rhombohedral LaY3Hf4O14 in R-3m (-1.5% biaxial (0001) strain at constant perpendicular cell length) was studied in vdW-DF2 (remark: doubtful), where its directionally averaged hole effective mass (harmonic mean) equals 0.801 mₑ.

orthorhombic Li2MgI4 in Cmmm was studied in rSCAN (remark: doubtful), where its directionally averaged hole effective mass (harmonic mean) equals 0.776 mₑ.

tetragonal Ba2GaO3Br in P4/nmm was studied in r2SCAN meta-GGA, where its directionally averaged hole effective mass (harmonic mean) equals 1.763 mₑ.

rhombohedral ordered Rb0.5K0.5ClF6 in R-3 (+1% equibiaxial strain in (11-20)) was studied in r2SCAN meta-GGA (remark: doubtful), where its directionally averaged hole effective mass (harmonic mean) equals 6.049 mₑ.